Computed values

We ran PBEsol ΔSCF on r2SCAN geometries on the (N_As + S_As) complex in gallium(III) arsenide (GaAs) (charge +1, atom: S with 4 Ga at 2.46 to 2.62 Å, part of the defect) (remark: such values missed their lab check, which had only other elements; one k-point can split like atoms by about 0.3 eV) and found that its S 2p BE shift referenced to the sulfur-on-arsenic defect with charge +1 is -0.11 eV.
When one Ne atom in amorphous SiOCN with 11 at.% H (Si40O40N18C10H14 model) (at one cell's bottleneck, in a ring of 8 Si, 2 C, 1 N and 5 O atoms, centred 2.07 Å from the nearest atom of the undisturbed glass, closest contact Ne to H 2.28 Å) is calculated with PBE0-D3(BJ) on r2SCAN+rVV10 geometries (remark: not checked against measurements; the glass is a bond-switching model), the ETS − E_gas for permeation (TS: highest point of the easiest path through the glass, gas: free-gas reference state) is 0.44 eV and the diffusion barrier (highest point on the lowest-barrier path through the glass, relative to the lowest-energy site) is 0.53 eV.
We ran r²SCAN on a Zn atom (bonded to 4 O; 3.39 Å from the defect) at an O vacancy (charge +2; the missing O was bonded to 2 In and 1 Zn; nearest metals In at 2.4 Å, In at 2.4 Å, Zn at 2.7 Å, Zn at 3.0 Å and Zn at 3.4 Å) in amorphous indium-zinc oxide (1:3 In:Zn) (remark: such values missed their lab check; a learned potential made the glass) and found that its nuclear quadrupole coupling constant C_Q of ⁶⁷Zn is 22.0 MHz and its EFG asymmetry parameter η is 0.09.
We ran harmonic transition-state theory on optB88-vdW//rev-vdW-DF2 on the reaction Hf(CH3O)(MeCp)2(NH2)* → Hf(CH3O)(MeCp)2* + NH2* on Hf/N-terminated HfN(100) (remark: the same calculation in rev-vdW-DF2 missed its lab check on barriers) and found that its log10 of the forward rate constant in s⁻¹ at 200 °C is 5.4, its log10 of the forward rate constant in s⁻¹ at 300 °C is 6.6, its log10 of the forward rate constant in s⁻¹ at 400 °C is 7.5 and its lg(k_rev/s⁻¹) at 300 °C, site-normalised, unit coverages is 12.0.
When gaseous Si(OMe)3(dmae) (name: (2-dimethylaminoethoxy)trimethoxysilane) is calculated with G0W0@ωB97X-D3(BJ)//ωB97X-D3(BJ), the binding energy of occupied level 7 counted down from the HOMO, degenerate levels counted once is 12.7 eV, the binding energy of occupied level 8 counted down from the HOMO, degenerate levels counted once is 13.0 eV, the binding energy of occupied level 9 counted down from the HOMO, degenerate levels counted once is 13.1 eV, the binding energy of occupied level 10 counted down from the HOMO, degenerate levels counted once is 13.9 eV, the binding energy of occupied level 11 counted down from the HOMO, degenerate levels counted once is 14.3 eV and the binding energy of occupied level 12 counted down from the HOMO, degenerate levels counted once is 14.8 eV.
We ran DD-RSH-CAM on Sr_Si in sinoite (disilicon dinitride oxide) (remark: the host's gap may be too wide) and found that its (0/1-) defect level above the top of the valence band is 2.94 eV, its (0/1-) defect level below the bottom of the conduction band is 5.19 eV, its (1-/2-) defect level above the top of the valence band is 3.99 eV and its (1-/2-) defect level below the bottom of the conduction band is 4.13 eV.
We ran r²SCAN on a Ga atom (bonded to 4 O; 3.07 Å from the defect) at an O vacancy holding one H (charge -1; as H on metal; the missing O was bonded to 1 Ga and 3 Zn; nearest metals Zn at 1.8 Å, Zn at 1.9 Å, Zn at 1.9 Å, Ga at 2.3 Å and Zn at 3.2 Å) in amorphous gallium-zinc oxide (1:2 Ga:Zn) (remark: such values missed their lab check; a learned potential made the glass; metals trap two of the electrons, and in HSE06 such forms are almost never as stable as charge +1; the sign means little, as η is near 1) and found that its C_Q (e²qQ/h) of ⁷¹Ga is 7.0 MHz and its EFG asymmetry parameter η is 0.94.
We ran rev-vdW-DF2 on MoBr4 adsorbed on Si-terminated Mo3Si(110) precovered with 7.4 Cl per nm² (1.35 nm² cell) (remark: the layer rearranges into a higher form than its reference, and a lower one may exist) and found that its smallest bond length between Br of the adsorbate and Mo of the surface is 2.60 Å and its longest molybdenum-bromine bond length in the adsorbate is 2.67 Å.
We ran r2SCAN on r2SCAN+rVV10 geometries on 2H-MoSe2 (P63/mmc) with a substitutional Br_Se density of 6.7×10²⁰ cm⁻³ (2.08% of the Se sublattice) (bulk layered structure, periodically repeated neutral impurities, r2SCAN+rVV10 lattice of the pure host, spin-orbit coupling not included) (remark: not checked against measurements; the sampled k-points may miss some valleys) and found that its EF − E_CBM of the pure host at equal electron concentration with a homogeneous compensating background charge is 0.133 eV.
We ran r2SCAN+rVV10 on a single W adatom on Cu(100) with Ge in a quarter of its top layer (remark: this method missed its lab check on metal adatoms; functionals disagree on its spin; the added element's arrangement is assumed; one such structure, met by chance) and found that its adsorption energy from the free atom, once it has entered or rearranged the surface is -5.879 eV.
When a Zn atom (bonded to 4 O; 3.08 Å from the defect) at interstitial H (charge +1; as a hydroxyl; nearest metals Ga at 2.3 Å, In at 2.5 Å, In at 2.5 Å, Ga at 2.6 Å and Ga at 2.8 Å) in amorphous In-Ga-Zn oxide (In:Ga:Zn = 1:4:1) is calculated with r²SCAN (remark: such values missed their lab check; a learned potential made the glass), the nuclear quadrupole coupling constant C_Q of ⁶⁷Zn is 17.5 MHz and the EFG asymmetry parameter η is 0.67.
We ran RPBE//rev-vdW-DF2 on bond cleavage in CH3OH* to yield CH2OH* and H* on Ru(10-15) with an acetylacetonate adlayer of 1.8 ligands nm⁻² (1.69 nm² cell, acac: acetylacetonate) (remark: the clean surface's cell may differ in width) and found that its transition-state energy relative to that on the clean surface, both referenced to the gas phase is 0.32 eV.
When Zn-for-Ta substitution in amorphous Ta40W35Si25 (site-averaged) is calculated with RPBE on r2SCAN geometries (remark: not checked against measurements; a learned potential made the glass; only 2 sites gave a value), the formation energy of the substitutional atom, bulk Zn and Ta references is 1.03 eV.
We ran ωB97M-V//ωB97X-D3(BJ) on the reaction of gaseous SiH2(CH3)(N(CH3)2) with BH3 to give SiH3N(CH3)2 and BH2CH3 (remark: not checked against measurements) and found that its 298 K reaction enthalpy is -8.9 kJ/mol, its molar Gibbs energy change on reaction at 100 °C and a pressure of 1 bar is -18.8 kJ/mol, its molar Gibbs energy change on reaction at 200 °C and a pressure of 1 bar is -21.8 kJ/mol, its molar Gibbs energy change on reaction at 300 °C and a pressure of 1 bar is -24.8 kJ/mol and its molar Gibbs energy change on reaction at 400 °C and a pressure of 1 bar is -27.8 kJ/mol.
When an In atom (bonded to 6 O; 3.95 Å from the defect) at an O vacancy (charge 0; the missing O was bonded to 4 In; nearest metals In at 1.9 Å, In at 2.0 Å, In at 2.4 Å, In at 2.5 Å and In at 3.6 Å) in amorphous In2O3 (a-In2O3) is calculated with r²SCAN (remark: not checked against measurements; a learned potential made the glass; it may ionize in a larger cell; with the core hole its sign may differ), the ΔEB(In 1s, initial state) with respect to the pristine-film In average is -0.59 eV and the initial-state In 1s core-level binding energy shift relative to the same atom in the defect-free structure is 0.14 eV.
When the band of the O-H stretch of weakly hydrogen-bonded OH bonded to two Hf (the higher in wavenumber of 2 such; 2 modes per cell) at the reacting site before the step O-H* + O-HfCl3* → (O)2HfCl2* + HCl (earlier: HfCl4 binds at O-H and loses Cl as HCl) on amorphous HfO2 with 6.7 OH per nm² (1.2 nm² cell) is calculated with PBEsol (remark: one small patch, and a learned potential made the glass), the mean bond length ⟨r⟩ of the stretching bonds is 0.976 Å.
When a short-circuited Pt(111)/wurtzite AlN(0001)/Pt(111) capacitor (8 cation planes thick, fcc Pt strained to fit the film, single domain, with 1/3 O added for each outermost cation at its top interface) is calculated with LDA on r2SCAN+rVV10 geometries (remark: not checked against measurements; an electrode reconstructed; an interface reacted), the change in mean electron barrier of both interfaces on polarization reversal (Pup − P_down) is -0.54 eV and the ΔE (Pup state minus P_down state) is 0.37 J/m².
When a Ga atom (neighbours O at 1.82, 1.83, 1.86 and 1.88 Å; nearest metal Ga at 2.82 Å; 1.96 Å from the defect) at an O vacancy (charge +2; the missing O was bonded to 3 Ga; nearest metals Ga at 2.0 Å, Ga at 2.1 Å, Ga at 2.7 Å, Ga at 2.7 Å and Zn at 3.2 Å) in amorphous gallium-zinc oxide (5:1 Ga:Zn) is calculated with LAK on r2SCAN geometries (remark: such values missed their lab check; a learned potential made the glass), the C_Q (e²qQ/h) of ⁷¹Ga is -20.5 MHz and the EFG asymmetry parameter η is 0.77.
When an ordered monolayer of the phosphonic acid C6H2F5O3P (R-PO(OH)2 → RPO3H* + ½ H2, R = pentafluorophenyl) on bare Ir(111) (2.62 molecules per nm², 1 per cell) is calculated with BEEF-vdW on rev-vdW-DF2 geometries (remark: not checked against measurements; a thicker slab probably binds a little more strongly), the reaction energy per molecule relative to the uncoated surface and gas-phase molecules (negative = favorable) is -0.99 eV.
When a Ga atom (bonded to 4 O; 4.00 Å from the defect) at an O vacancy (charge 0; the missing O was bonded to 2 Ga and 2 Zn; nearest metals Zn at 2.1 Å, Ga at 2.2 Å, Ga at 2.2 Å, Zn at 2.3 Å and Ga at 3.5 Å) in amorphous gallium-zinc oxide (2:1 Ga:Zn) is calculated with r²SCAN (remark: not checked against measurements; a learned potential made the glass; with the core hole its sign may differ), the ΔEB(Ga 1s, initial state) with respect to the pristine-film Ga average is -0.02 eV and the initial-state Ga 1s core-level binding energy shift relative to the same atom in the defect-free structure is -0.44 eV.
When the reaction NH2* → NH* + H* (decomposition of an adsorbed fragment; the group's H moves to a surface Ge atom that is three or more bonds from its site, and its N atom bonds to a surface Ge atom that is bonded to its site) at the two atoms of one dimer (Ge-NH2 and Ge-H) on Ge(001) 2×1 surface without co-adsorbates (slab model with a 2.56 nm² lateral cell) is calculated with transition-state theory on HSE06-D3(BJ)//r2SCAN+rVV10 (remark: r2SCAN+rVV10 missed its lab check on barriers), the log10 of the rate constant in s⁻¹ at 300 °C is -5.5, the log10 of the rate constant in s⁻¹ at 400 °C is -2.9 and the log10 of the rate constant in s⁻¹ at 500 °C is -1.0.
When an O atom (bonded to 1 H at 0.96 Å and 1 Si at 1.65 Å with an angle of 115°; bonded to the added H; 1.3 Å into the amorphous SiO2 from the interface) at interstitial H (charge +1; 2.1 Å into the amorphous SiO2 from the interface) in a stack of orthorhombic Hf0.5Zr0.5O2(100) on amorphous SiO2 is calculated with PBEsol ΔSCF on HSE06 geometries (remark: atoms' shifts narrowly missed their lab check; one small model of the interface; the alloy is an ordered stand-in; includes this model's interface dipole), the oxygen 1s binding-energy shift relative to the mean line inside defect-free orthorhombic Hf0.5Zr0.5O2 is 2.03 eV, the initial-state part of the O 1s CLS referenced to the defect-free o-Hf0.5Zr0.5O2 mean line is 0.43 eV and the final-state (screening) component of the O 1s binding-energy shift with respect to the mean peak position inside the orthorhombic Hf0.5Zr0.5O2 without the defect is 1.60 eV.
When the (C_P + C_P) complex in indium(III) phosphide (InP) (charge +1, spin 1/2, about Cs symmetry, nucleus: P with 4 In at 2.55 to 2.57 Å, 2.55 Å from the atom with the most spin, mean of 2 alike) is calculated with HSE06 (remark: this charge is never the stable one; the isotropic part lacks core polarization), the ³¹P isotropic hyperfine interaction a_iso is 77.1 MHz and the axial hyperfine parameter b of phosphorus-31 (with A∥ = a + 2b) is 13.2 MHz.
When In2O3 (Ia-3) doped with bismuth to 4.8×10²⁰ cm⁻³ (1.56% of the indium sites) (r2SCAN cell dimensions of the dopant-free crystal, periodic neutral dopants on 6-coordinate sites with O ligands, local point group -3, spin-orbit effects excluded) is calculated with TASK on r2SCAN geometries (remark: not checked against measurements; another form is close in energy, and other methods may prefer it), the host-core-aligned shift of the valence band maximum (VBM) with doping is -0.012 eV, the retained spectral weight at the valence band maximum (VBM) is 99 %, the fraction of the valence band edge state on bismuth is 0.1 %, the conduction-band shift ΔEc relative to the undoped crystal, aligned at the host cores is 0.165 eV, the unfolded spectral weight of the conduction band minimum is 87 % and the Bi contribution to the conduction band minimum is 2.4 %.
We ran HSE06 ΔSCF on an N atom (bonded to 1 H at 1.01 Å and 3 Ga at 1.93 to 1.95 Å; bonded to the added H; 0.9 Å into the GaN from the interface at the N face (000-1) of GaN) at interstitial H (charge +1; 0.1 Å into the amorphous SiO2 from the interface at the N face (000-1) of GaN) in a stack of SiO2 on the polar faces of GaN (remark: atoms' shifts narrowly missed their lab check; one small model of the interface) and found that its N 1s core-level shift (CLS) from the mean binding energy inside the GaN in the absence of the defect is 1.14 eV.
When HfO2 in the antipolar Pbca structure, dual-substituted on the cation sublattice with 6.25% La and 6.25% V (cell and ions relaxed to zero stress, single Hf28La2V2O64 SQS cell) is calculated with r²SCAN (remark: not checked against measurements), the shortest axis of the pseudocubic unit cell is 5.035 Å, the intermediate pseudocubic lattice parameter is 5.093 Å and the maximum pseudocubic lattice parameter is 5.249 Å.
When rutile TiO2 with 2 In for Ti and 1 O vacancy in 16 formula units (lowest arrangement found, stress-free, space group P1, the ideal rutile cell's axes a ≤ b) is calculated with PBEsol (remark: the same calculation in PBEsol on the r2SCAN+rVV10 structure missed its lab check; the rutile cell can't hold a distortion that may lower it), the high-frequency dielectric constant along a is 6.24, the ion-clamped dielectric constant along b is 6.23 and the ε∞ (E ∥ c) is 7.35.
When the fragmentation of surface-bound Mo(C6H6)2 into surface-bound Mo(C6H6) and C6H6 on the (001) face of beta-Mo2N terminated by molybdenum and nitrogen is calculated with harmonic transition-state theory on optB88-vdW//rev-vdW-DF2 (remark: the same calculation in rev-vdW-DF2 missed its lab check on barriers; the path may rise further; a lower path, on which other bonds change too, may exist; only an estimate, as no saddle converged), the lg(k_rev/s⁻¹) at 300 °C, site-normalised, unit coverages is -21.8 and the log10 of the reaction probability per incident gas molecule at 300 °C is -0.2.
We ran RPBE on MnP-type NiSi with Mn substituted on Ni sites at the (111) twin boundary (one solute per 1.14 nm² of boundary area) (remark: not checked against measurements; the cut leaves faces that lie above the crystal's plain ones) and found that its change in ideal work of separation per segregant atom, Rice-Wang thermodynamic model, segregant at its most favourable site on either fracture surface (negative if embrittling) is 0.37 eV.
When the reaction AlH3(N(CH3)3)* → AlH2(N(CH3)3)* + H* on Al-terminated RuAl(100) precovered with 13.0 F per nm² (slab area 1.07 × 10⁻¹⁴ cm² per cell) is calculated with harmonic transition-state theory on optB88-vdW//rev-vdW-DF2 (remark: the same calculation in rev-vdW-DF2 missed its lab check on clean surfaces' barriers; the surface itself rearranges; the layer rearranges into a higher form than its reference, and a lower one may exist; no saddle, as the path falls straight to the products; may be too fast, as any rise to the separated fragments isn't counted), the base-10 logarithm of the reaction probability per incident gas molecule at 300 °C, if not blocked by the layer is 0.0.
We ran TASK on r2SCAN geometries on ZnSe:Ga (F-43m, N_Ga = 6.9×10²⁰ cm⁻³, 3.12% of Zn sites) (regularly spaced neutral dopants, constrained to the pristine r2SCAN cell, no SO coupling) (remark: not checked against measurements) and found that its theoretical band gap of the pristine host is 2.813 eV.
We ran LAK on r2SCAN geometries on an O atom (bonded to 3 In and 1 Ga; 3.29 Å from the defect) at interstitial H (charge +1; as a hydroxyl; nearest metals In at 2.5 Å, In at 2.6 Å, Ga at 2.9 Å, In at 3.2 Å and In at 3.5 Å) in low-density a-InGaZnO4 model with ρ = 5.53 g·cm⁻³ (remark: such values missed their lab check; a learned potential made the glass) and found that its NQCC C_Q for ¹⁷O is 2.73 MHz.